wurtzite Al0.67Sc0.33N with Zn on 8.33% of the cation sites and O on 8.33% of the anion sites, stress-free, one quasi-random Al28Sc16Zn4N44O4 cell, lowest unconstrained path found for polarization reversal in 48 formula units by HSE06 on r2SCAN+rVV10 geometries → computed band gap (at the transition state) 3.43 eV
parallel bilayer of Sb2Te3 in AbCaB CaBcA stacking, sites labeled bottom to top, uppercase for anions and lowercase for cations by HSE06 on r2SCAN+rVV10 geometries (remark: not checked against measurements) → computed band gap 0.75 eV
1L AlInS3 (α-In2Se3 prototype, bottom→top S-Al-S-In-S), reversed state with the fourfold cation uppermost, in-plane lattice held at the polar value, polar state having the fourfold cation beneath by GGA-PBEsol (remark: not checked against measurements) → computed band gap 1.64 eV
rock-salt CaO supercell with 4 of its 16 Ca atoms replaced by Ba, SG P1, 1 SQS cell, unstressed by DD-PBE0 on r2SCAN+rVV10 geometries (remark: not checked against measurements) → computed band gap 4.98 eV
rock-salt MgO with 1 Hf for Mg and 1 Mg vacancy in 16 formula units, lowest arrangement found, stress-free, space group I4/mmm by DFT-LDA (remark: not checked against measurements) → computed band gap 4.84 eV
polar orthorhombic (Pca21) Hf0.5Zr0.5O2 with Gd on 12.5% of the cation sites and compensating vacancies on 3.12% of the O sites, clamped to the polar phase's (001) plane at +2% biaxial strain, in its own lowest orientation, one quasi-random Hf14Zr14Gd4O62 cell by HSE06 on r2SCAN+rVV10 geometries (remark: not checked against measurements; 4f levels left out) → computed band gap (counting any defect levels) 5.28 eV
monoclinic ZrO2 (P21/c) alloyed with Al and V at 6.25% and 6.25% of the metal sites, respectively, relaxed lattice parameters and positions (zero stress), one Zr28Al2V2O64 SQS, no configurational averaging by r2SCAN+rVV10 (remark: not checked against measurements) → computed band gap (counting any defect levels) 2.30 eV
cation–anion codoped Pca2₁ ZrO2 (Al on 6.25% of cation sites, Cl on 3.12% of anion sites), zero pressure, single Zr30Al2O62Cl2 SQS realization, uniform (no nucleation or domain walls) switching via Pbcm with through-plane O displacement past the cations by HSE06 on r2SCAN+rVV10 geometries → computed band gap (at the transition state) 5.16 eV
polar orthorhombic Hf0.5Zr0.5O2 (S.G. 29, Pca21), 1.56% O site vacancies, uncompensated, epitaxially strained to the (001) plane of the polar phase at 0% biaxial strain, in its own lowest-energy orientation, single Hf16Zr16O63 SQS by HSE06 on r2SCAN+rVV10 geometries (remark: not checked against measurements) → computed band gap (counting any defect levels) 2.41 eV
polar Pca2₁ phase of ZrO2 with 12.5 cat.% Pr and compensating vacancies on 3.12% of O sites, relaxed lattice parameters and positions (zero stress), one Zr28Pr4O62 SQS, no configurational averaging by HSE06 on r2SCAN+rVV10 geometries (remark: not checked against measurements; the polar phase is strongly distorted; 4f levels left out) → computed band gap (counting any defect levels) 5.19 eV
N-substituted o-Hf0.5Zr0.5O2 (Pca2₁, polar) with N on 3.12% of anion sites and compensating vacancies on 1.56% of O sites, (001) film, ε_xx = ε_yy = 0%, single SQS cell (Hf16Zr16O61N2), lowest unconstrained switching pathway found, 32 f.u. switched by HSE06 on r2SCAN+rVV10 geometries → computed band gap (at the transition state) 4.52 eV
Sr/Ta co-doped tetragonal ZrO2 (P42/nmc) with 6.25% Sr and 12.5% Ta on the cation sites, relaxed lattice parameters and positions (zero stress), one Zr26Ta4Sr2O64 SQS, no configurational averaging by r²SCAN (remark: not checked against measurements; the tetragonal cell is distorted, and is tetragonal only on average) → computed band gap (counting any defect levels) 4.26 eV
polar Pca2₁ phase of HfO2 with 3.12 cat.% Be and compensating vacancies on 1.56% of O sites, epitaxially strained to the (111) plane of the polar phase at +2% biaxial strain, in its own lowest-energy orientation, single Hf31BeO63 SQS by GGA-PBEsol (remark: not checked against measurements) → computed band gap (counting any defect levels) 4.06 eV
Sr/W co-doped tetragonal ZrO2 (P42/nmc) with 6.25% Sr and 6.25% W on the cation sites, relaxed lattice parameters and positions (zero stress), one Zr28Sr2W2O64 SQS, no configurational averaging by HSE (remark: not checked against measurements; the tetragonal cell is distorted, and is tetragonal only on average) → computed band gap (counting any defect levels) 4.50 eV
(Zn, Si) co-doped layered hexagonal GaN with 16.7% Zn and 16.7% Si on the cation sites, layers held flat, +2% biaxial strain relative to the wurtzite phase's (0001) plane, one Ga32Zn8Si8N48 SQS cell by HSE06 on r2SCAN+rVV10 geometries (remark: this method missed its lab check) → computed band gap (counting any defect levels) 2.71 eV
polar orthorhombic (Pca21) ZrO2 with Zn on 6.25% of the cation sites and W on 6.25% of the cation sites, stress-free, one quasi-random Zr28Zn2W2O64 cell, uniform polarization reversal with oxygen crossing the cation planes, through Pbcm by HSE06 on r2SCAN+rVV10 geometries → computed band gap (at the transition state) 3.94 eV
wurtzite AlN with Li on 8.33% of the cation sites and V on 8.33% of the cation sites, stress-free, one quasi-random Al40Li4V4N48 cell by GGA-PBEsol (remark: the same calculation in HSE06 missed its lab check; a structure has almost no gap, so the k-mesh may be too coarse) → computed band gap (counting any defect levels) 0.01 eV
monolayer PtSe2 on a polar monolayer of CuBiP2S6, √3×√3 on 1×1 cells, rotated by 30°, the polar layer strained to fit, the polar layer's dipole towards PtSe2, which lies on its side with the Cu by HSE06 on r2SCAN+rVV10 geometries (remark: not checked against measurements) → computed band gap 1.94 eV
polar orthorhombic (Pca21) ZrO2 with Gd on 12.5% of the cation sites and compensating vacancies on 3.12% of the O sites, clamped to the polar phase's (111) plane at 0% biaxial strain, in its own lowest orientation, one quasi-random Zr28Gd4O62 cell by HSE06 on r2SCAN+rVV10 geometries (remark: not checked against measurements; 4f levels left out) → computed band gap (counting any defect levels) 5.01 eV
(Li, Sc) co-doped layered hexagonal ZnO with 16.7% Li and 16.7% Sc on the cation sites, layers held flat, relaxed lattice parameters and positions (zero stress), one Zn32Li8Sc8O48 SQS, no configurational averaging by GGA-PBEsol (remark: the same calculation in HSE06 missed its lab check) → computed band gap (counting any defect levels) 1.14 eV
rutile TiO2 with 4 P for Ti and 1 Ti vacancy in 16 formula units, lowest arrangement found, stress-free, space group P1 by DD-PBE0 on r2SCAN+rVV10 geometries (remark: not checked against measurements; the rutile cell can't hold a distortion that may lower it) → computed band gap 4.10 eV
polar Pca2₁ phase of ZrO2 with 12.5 cat.% Al and compensating vacancies on 3.12% of O sites, (001) film, in-plane biaxial strain +2%, a single quasi-random Zr28Al4O62 configuration by HSE06 on r2SCAN+rVV10 geometries (remark: not checked against measurements; the polar phase is strongly distorted; a more distorted form of the stress-free polar phase is lower) → computed band gap (counting any defect levels) 5.23 eV
K-doped tetragonal (P42/nmc) HfO2 with K on 6.25% of cation sites and compensating vacancies on 4.69% of O sites, relaxed lattice parameters and positions (zero stress), one Hf30K2O61 SQS, no configurational averaging by HSE06 on r2SCAN+rVV10 geometries (remark: not checked against measurements; the tetragonal cell is distorted, and is tetragonal only on average) → computed band gap (counting any defect levels) 6.04 eV
a bilayer of GaSe-type GaInS2 (S-Ga-In-S from the bottom) on HfSe2 in AbC BaaB stacking, sites lettered from the bottom, anions in capitals, strained to a common lattice by HSE06 on r2SCAN+rVV10 geometries (remark: not checked against measurements) → computed band gap 1.20 eV
perovskite-phase BaTiO3 with Pb occupying 6 of the Ba sites in 8 formula units, single SQS, zero stress, space group P4mm by HSE06 on r2SCAN+rVV10 geometries (remark: not checked against measurements) → computed band gap 2.89 eV
layered hexagonal (held flat) AlN with In on 4.17% of the cation sites and Y on 4.17% of the cation sites, stress-free, one quasi-random Al44In2Y2N48 cell by HSE06 on r2SCAN+rVV10 geometries (remark: this method missed its lab check) → computed band gap (counting any defect levels) 4.04 eV
planar-constrained hexagonal h-ZnO with 33.3% of the cations replaced by Mn, relaxed lattice parameters and positions (zero stress), one Zn32Mn16O48 SQS, no configurational averaging by r2SCAN+rVV10 (remark: the same calculation in HSE06 missed its lab check; a structure has almost no gap, so the k-mesh may be too coarse) → computed band gap (counting any defect levels) 0.00 eV
sphalerite-structure AlN:(B,Y) with 8.33 at.% B and 8.33 at.% Y relative to all cations, relaxed lattice parameters and positions (zero stress), one Al40B4Y4N48 SQS, no configurational averaging by HSE06 on r2SCAN+rVV10 geometries (remark: this method missed its lab check) → computed band gap (counting any defect levels) 3.98 eV
Ruddlesden-Popper Sr4Ti3O10, (001) film clamped to the lattice of LaNiO3, space group Cmce by r2SCAN+rVV10 (remark: not checked against measurements; the Ruddlesden-Popper cell can't hold tilts that may lower it) → computed band gap 2.51 eV
antiparallel GaSe-type AlS/PtS2 heterobilayer (AlS on top) in AbC/AccA stacking, stacking notation starts at the bottom, capitals mark anions, common in-plane lattice imposed on the layers by HSE06 on r2SCAN+rVV10 geometries (remark: not checked against measurements) → computed band gap 2.29 eV
polar orthorhombic ZrO2 with Sn substituting for 6.25% of the cations, (111) film, ε_xx = ε_yy = 0%, single SQS cell (Zr30Sn2O64), lowest unconstrained switching pathway found, 32 f.u. switched by HSE06 on r2SCAN+rVV10 geometries → computed band gap (at the transition state) 5.60 eV
sphalerite-structure AlN:(Zn,Sn) with 12.5 at.% Zn and 12.5 at.% Sn relative to all cations, relaxed lattice parameters and positions (zero stress), one Al36Zn6Sn6N48 SQS, no configurational averaging by GGA-PBEsol (remark: the same calculation in HSE06 missed its lab check) → computed band gap (counting any defect levels) 1.59 eV